{"compound": "Pd2TlSb", "space_group": "P-6m2", "method": "LDA", "mean atomic volume [Å^3/atom]": 19.8}